DFT results

When SiP (C2/m) is calculated with SevenNet-0 (machine-learned potential) (remark: doubtful: it includes the strain energy of another functional's geometry), the E − E(Cmc21) is 0.810 meV/atom. We ran HSE06 on SiSe (P63mc) (remark: doubtful: it includes the strain energy of another functional's geometry) and found that its E − E(Cmc21) is 648.5 meV/atom.